Simulation summary

formula  case  theory  remark  result
EtNH2 adsorbed on amorphous Al2O3 with 7.2 OH per nm²  molecular adsorption, coverage 0.90 nm⁻²  r2SCAN+rVV10  one small patch, and a learned potential made the glass; the surface is metastable, as it has a lower form  length of the shortest adsorbate-to-surface N-Al bond 2.03 Å; largest Δd(C-N) on adsorption 0.021 Å; largest Δd(C-H) on adsorption -0.010 Å
a-InGaZnO<sub>4</sub> (low density, 4.75 g/cc)  O atom (bonded to 1 In and 2 Ga at 1.86 to 2.23 Å), pristine structure from quench run 3  LAK on r2SCAN geometries  such values missed their lab check; a learned potential made the glass  ¹⁷O C_Q 5.31 MHz